Calculated properties

Q: What does rev-vdW-DF2 on r2SCAN+rVV10 geometries give for one Ga atom on free-standing graphene with a divacancy whose 4 rim atoms are replaced by O (remark: the same calculation in r2SCAN+rVV10 missed its lab check)?
A: The E_sheet + E_free atom − E_sheet+atom at the most stable site is 1.20 eV, the penetration transition-state energy vs. free atom is 0.73 eV, the lowest-energy-site energy with respect to an adatom on the pristine monolayer is -0.18 eV and the energy of the penetration transition state referenced to the adatom on the pristine sheet is 1.75 eV.

Q: What does rev-vdW-DF2 on r2SCAN+rVV10 geometries give for one Ru atom on free-standing pristine monolayer 1H-MoS2 (remark: the same calculation in r2SCAN+rVV10 missed its lab check)?
A: The E_sheet + E_free atom − E_sheet+atom at the most stable site is 3.20 eV and the penetration transition-state energy vs. free atom is -0.12 eV.

Q: What does DFT-r2SCAN give for the Rh-C pair (Rh on Cu's site and interstitial C) in Cu (Fm-3m) (108-site supercell, 3.09 Å apart, sharing 3 host neighbours, C beside 6 Cu) (remark: not checked against measurements; may not be converged with the k-mesh)?
A: The E_bind (> 0 attractive, < 0 repulsive) is -0.020 eV.

Task: estimate the r2SCAN+rVV10 on rev-vdW-DF2 geometries result for lone strontium atom on a free-standing one-layer 1H-TaS2 membrane with one missing S atom in the top face (remark: this method missed its lab check; noisy, as this method makes the sheet falsely magnetic; a site away from the opening is lower).
Answer: E_sheet + E_free atom − E_sheet+atom at the most stable site 4.76 eV and lowest-energy-site energy with respect to an adatom on the pristine monolayer 0.24 eV

Q: What does rev-vdW-DF2 on r2SCAN+rVV10 geometries give for one Cu atom on suspended single-layer 1T-SnS2 with a closest-spaced pair of V_S, one per face (remark: the same calculation in r2SCAN+rVV10 missed its lab check)?
A: The E_sheet + E_free atom − E_sheet+atom at the most stable site is 3.02 eV, the penetration transition-state energy vs. free atom is -2.11 eV, the lowest-energy-site energy with respect to an adatom on the pristine monolayer is -0.16 eV and the energy of the penetration transition state referenced to the adatom on the pristine sheet is 0.75 eV.

Q: What does rev-vdW-DF2 on r2SCAN+rVV10 geometries give for a single Y adatom on freestanding graphene with a six-atom vacancy where one complete ring is removed (remark: the same calculation in r2SCAN+rVV10 missed its lab check)?
A: The E_sheet + E_free atom − E_sheet+atom at the most stable site is 10.98 eV and the lowest-energy-site energy with respect to an adatom on the pristine monolayer is -9.28 eV.

Task: estimate the RPBE on r2SCAN+rVV10 geometries result for one Sb atom on suspended single-layer 1H-MoS2 with two adjacent S2 double vacancies, each an empty column (remark: the same calculation in r2SCAN+rVV10 missed its lab check).
Answer: E_sheet + E_free atom − E_sheet+atom at the most stable site 2.42 eV, penetration transition-state energy vs. free atom 0.72 eV, lowest-energy-site energy with respect to an adatom on the pristine monolayer -2.62 eV and energy of the penetration transition state referenced to the adatom on the pristine sheet 0.52 eV

Task: estimate the rev-vdW-DF2 on r2SCAN+rVV10 geometries result for one Al atom on free-standing monolayer 1H-MoS2 with two S vacancies, one in each face and as close as they can be, at 4% biaxial tension (remark: the same calculation in r2SCAN+rVV10 missed its lab check).
Answer: E_sheet + E_free atom − E_sheet+atom at the most stable site 3.24 eV, penetration transition-state energy vs. free atom -1.51 eV, lowest-energy-site energy with respect to an adatom on the pristine monolayer -1.16 eV and energy of the penetration transition state referenced to the adatom on the pristine sheet 0.57 eV

Task: estimate the RPBE on r2SCAN+rVV10 geometries result for one Co atom on free-standing monolayer 1T-PtSe2 with two Se vacancies, one in each face and as close as they can be (remark: the same calculation in r2SCAN+rVV10 missed its lab check).
Answer: E_sheet + E_free atom − E_sheet+atom at the most stable site 3.40 eV, penetration transition-state energy vs. free atom -2.75 eV, lowest-energy-site energy with respect to an adatom on the pristine monolayer -1.71 eV and energy of the penetration transition state referenced to the adatom on the pristine sheet -1.06 eV

Q: What does rev-vdW-DF2 on r2SCAN+rVV10 geometries give for single In atom on freestanding pristine graphene (remark: the same calculation in r2SCAN+rVV10 missed its lab check; may not be converged)?
A: The E_sheet + E_free atom − E_sheet+atom at the most stable site is 0.94 eV and the penetration transition-state energy vs. free atom is 10.91 eV.

Q: What does r2SCAN+rVV10 give for one Zn atom on defect-free freestanding single-layer 1H-MoSe2 (remark: this method missed its lab check)?
A: The E_sheet + E_free atom − E_sheet+atom at the most stable site is 0.20 eV, the penetration transition-state energy vs. free atom is 3.12 eV, the adsorption energy at the most stable site relative to bulk Zn, negative if more stable than the bulk is 1.49 eV and the energy relative to bulk Zn at the transition state for passing through is 4.81 eV.

Task: estimate the RPBE on r2SCAN+rVV10 geometries result for one Hf atom on free-standing graphene with a divacancy rebuilt as three pentagons and three heptagons (remark: the same calculation in r2SCAN+rVV10 missed its lab check).
Answer: E_sheet + E_free atom − E_sheet+atom at the most stable site 2.98 eV, penetration transition-state energy vs. free atom 0.47 eV, lowest-energy-site energy with respect to an adatom on the pristine monolayer -2.10 eV and energy of the penetration transition state referenced to the adatom on the pristine sheet 1.36 eV

Task: estimate the r2SCAN+rVV10 result for one Ta atom on free-standing monolayer 1T-HfSe2 with one Se vacancy in the upper face (remark: this method missed its lab check).
Answer: E_sheet + E_free atom − E_sheet+atom at the most stable site 5.49 eV, adsorption energy at the most stable site relative to bulk Ta, negative if more stable than the bulk 2.82 eV and lowest-energy-site energy with respect to an adatom on the pristine monolayer -0.69 eV

Task: estimate the HSE06+rVV10 on r2SCAN+rVV10 geometries result for one Li adatom on free-standing monolayer 1T-PtSe2 with one Pt vacancy (remark: the same calculation in r2SCAN+rVV10 missed its lab check; a much deeper state that heals the lattice may be missing; a lower state that displaces an atom of the sheet isn't counted).
Answer: E_sheet + E_free atom − E_sheet+atom at the most stable site 2.93 eV and lowest-energy-site energy with respect to an adatom on the pristine monolayer -0.93 eV

Q: What does HSE06+rVV10 on r2SCAN+rVV10 geometries give for Cr adatom on free-standing 1H-MoSe2 monolayer with a MoSe_3 vacancy cut from the upper face, one Mo removed with three of its Se neighbours (remark: the same calculation in r2SCAN+rVV10 missed its lab check)?
A: The E_sheet + E_free atom − E_sheet+atom at the most stable site is 3.94 eV, the penetration transition-state energy vs. free atom is -3.17 eV, the lowest-energy-site energy with respect to an adatom on the pristine monolayer is -2.91 eV and the energy of the penetration transition state referenced to the adatom on the pristine sheet is -2.14 eV.

Task: estimate the RPBE on rev-vdW-DF2 geometries result for Li single atom + V_S(top) + V_S(bottom), same column, in free-standing 1H-NbS2 monolayer (remark: the same calculation in r2SCAN+rVV10 missed its lab check; a lower state that displaces an atom of the sheet isn't counted; a site away from the opening is lower).
Answer: E_sheet + E_free atom − E_sheet+atom at the most stable site 3.29 eV and lowest-energy-site energy with respect to an adatom on the pristine monolayer 0.14 eV

Q: What does HSE06+rVV10 on r2SCAN+rVV10 geometries give for a single Ti adatom on freestanding graphene with a six-atom vacancy where one complete ring is removed (remark: the same calculation in r2SCAN+rVV10 missed its lab check)?
A: The E_sheet + E_free atom − E_sheet+atom at the most stable site is 8.17 eV and the lowest-energy-site energy with respect to an adatom on the pristine monolayer is -6.83 eV.

Q: What does RPBE on r2SCAN+rVV10 geometries give for free-standing h-BN monolayer with one hexagonal ring removed and its 6 rim atoms each terminated with one H, plus one Zn adatom (remark: the same calculation in r2SCAN+rVV10 missed its lab check)?
A: The E_sheet + E_free atom − E_sheet+atom at the most stable site is -0.12 eV, the penetration transition-state energy vs. free atom is 1.66 eV, the lowest-energy-site energy with respect to an adatom on the pristine monolayer is 0.02 eV and the energy of the penetration transition state referenced to the adatom on the pristine sheet is 1.56 eV.

Task: estimate the RPBE on r2SCAN+rVV10 geometries result for one Sb atom on free-standing graphene with a trivacancy (remark: the same calculation in r2SCAN+rVV10 missed its lab check).
Answer: E_sheet + E_free atom − E_sheet+atom at the most stable site 4.12 eV, penetration transition-state energy vs. free atom -1.77 eV, lowest-energy-site energy with respect to an adatom on the pristine monolayer -4.20 eV and energy of the penetration transition state referenced to the adatom on the pristine sheet -1.86 eV

Q: What does rev-vdW-DF2 on r2SCAN+rVV10 geometries give for a single Al atom on unsupported monolayer hexagonal BN with one B vacancy at 4% equibiaxial tensile strain (remark: the same calculation in r2SCAN+rVV10 missed its lab check)?
A: The E_sheet + E_free atom − E_sheet+atom at the most stable site is 11.60 eV and the lowest-energy-site energy with respect to an adatom on the pristine monolayer is -11.21 eV.

Task: estimate the r2SCAN+rVV10 result for a single K atom on free-standing graphene with a V4 pore formed by removing a C atom together with its three nearest neighbours, 6 rim atoms each capped by one H (remark: this method missed its lab check).
Answer: E_sheet + E_free atom − E_sheet+atom at the most stable site 1.92 eV, penetration transition-state energy vs. free atom -0.47 eV, adsorption energy at the most stable site relative to bulk K, negative if more stable than the bulk -1.00 eV, energy relative to bulk K at the transition state for passing through 0.45 eV, lowest-energy-site energy with respect to an adatom on the pristine monolayer -0.46 eV and energy of the penetration transition state referenced to the adatom on the pristine sheet 0.98 eV

Q: What does rev-vdW-DF2 on r2SCAN+rVV10 geometries give for one C atom on free-standing graphene with a single C vacancy (remark: barely checked against measurements)?
A: The E_bind at the global-minimum site (free-atom reference, bound states positive) is 15.48 eV.

Q: What does HSE06+rVV10 on r2SCAN+rVV10 geometries give for single Ti adatom on a free-standing pristine InSe monolayer (remark: the same calculation in r2SCAN+rVV10 missed its lab check; a lower state that displaces an atom of the sheet isn't counted)?
A: The E_sheet + E_free atom − E_sheet+atom at the most stable site is 2.49 eV.

Q: What does RPBE on r2SCAN+rVV10 geometries give for Na adatom on substrate-free graphene with a nanopore of four missing atoms (one C and its three nearest neighbours) (remark: the same calculation in r2SCAN+rVV10 missed its lab check)?
A: The E_sheet + E_free atom − E_sheet+atom at the most stable site is 2.06 eV, the penetration transition-state energy vs. free atom is -1.02 eV, the lowest-energy-site energy with respect to an adatom on the pristine monolayer is -1.62 eV and the energy of the penetration transition state referenced to the adatom on the pristine sheet is -0.58 eV.

Task: estimate the HSE06+rVV10 on r2SCAN+rVV10 geometries result for Hf single atom + V_Se(top) + V_Se(bottom), same column, in free-standing 1H-MoSe2 monolayer (remark: the same calculation in r2SCAN+rVV10 missed its lab check).
Answer: E_sheet + E_free atom − E_sheet+atom at the most stable site 6.64 eV, penetration transition-state energy vs. free atom -4.69 eV, lowest-energy-site energy with respect to an adatom on the pristine monolayer -4.43 eV and energy of the penetration transition state referenced to the adatom on the pristine sheet -2.48 eV

Q: What does rev-vdW-DF2 on r2SCAN+rVV10 geometries give for single Au atom on defective monolayer h-BN (free-standing, 4-atom vacancy: one N and its three first neighbours) (remark: the same calculation in r2SCAN+rVV10 missed its lab check)?
A: The E_sheet + E_free atom − E_sheet+atom at the most stable site is 3.86 eV and the lowest-energy-site energy with respect to an adatom on the pristine monolayer is -3.49 eV.

Q: What does r2SCAN+rVV10 give for a single Sn atom on unsupported monolayer hexagonal BN with a one-ring, six-atom pore (remark: this method missed its lab check)?
A: The E_sheet + E_free atom − E_sheet+atom at the most stable site is 5.61 eV, the penetration transition-state energy vs. free atom is -5.60 eV, the adsorption energy at the most stable site relative to bulk Sn, negative if more stable than the bulk is -2.22 eV, the energy relative to bulk Sn at the transition state for passing through is -2.21 eV, the lowest-energy-site energy with respect to an adatom on the pristine monolayer is -5.05 eV and the energy of the penetration transition state referenced to the adatom on the pristine sheet is -5.04 eV.

Task: estimate the RPBE on r2SCAN+rVV10 geometries result for one Sc atom on free-standing monolayer 1H-WS2 with two neighbouring empty S columns (remark: the same calculation in r2SCAN+rVV10 missed its lab check).
Answer: E_sheet + E_free atom − E_sheet+atom at the most stable site 4.13 eV, penetration transition-state energy vs. free atom -0.67 eV, lowest-energy-site energy with respect to an adatom on the pristine monolayer -2.94 eV and energy of the penetration transition state referenced to the adatom on the pristine sheet 0.51 eV

Task: estimate the RPBE on r2SCAN+rVV10 geometries result for 1H-WSe2 monolayer, free-standing, with two side-by-side Se vacancies in the upper Se plane and one Co atom (remark: the same calculation in r2SCAN+rVV10 missed its lab check).
Answer: E_sheet + E_free atom − E_sheet+atom at the most stable site 3.41 eV, penetration transition-state energy vs. free atom -0.55 eV, lowest-energy-site energy with respect to an adatom on the pristine monolayer -2.11 eV and energy of the penetration transition state referenced to the adatom on the pristine sheet 0.75 eV

Task: estimate the rev-vdW-DF2 on r2SCAN+rVV10 geometries result for single Y atom on S-deficient freestanding monolayer 1T-SnS2, one S atom removed from the top surface (remark: the same calculation in r2SCAN+rVV10 missed its lab check).
Answer: E_sheet + E_free atom − E_sheet+atom at the most stable site 7.90 eV, penetration transition-state energy vs. free atom -5.52 eV, lowest-energy-site energy with respect to an adatom on the pristine monolayer -1.88 eV and energy of the penetration transition state referenced to the adatom on the pristine sheet 0.50 eV

Task: estimate the RPBE on r2SCAN+rVV10 geometries result for lone lead atom on a free-standing one-layer 1H-WS2 membrane with one missing S atom in the top face (remark: the same calculation in r2SCAN+rVV10 missed its lab check).
Answer: E_sheet + E_free atom − E_sheet+atom at the most stable site 1.98 eV, penetration transition-state energy vs. free atom 6.66 eV, lowest-energy-site energy with respect to an adatom on the pristine monolayer -1.55 eV and energy of the penetration transition state referenced to the adatom on the pristine sheet 7.09 eV

Q: What does HSE06+rVV10 on r2SCAN+rVV10 geometries give for single Li atom on S-deficient freestanding monolayer 1T-PtS2, one S atom removed from the top surface (remark: the same calculation in r2SCAN+rVV10 missed its lab check)?
A: The E_sheet + E_free atom − E_sheet+atom at the most stable site is 3.05 eV, the penetration transition-state energy vs. free atom is -1.18 eV, the lowest-energy-site energy with respect to an adatom on the pristine monolayer is -0.95 eV and the energy of the penetration transition state referenced to the adatom on the pristine sheet is 0.92 eV.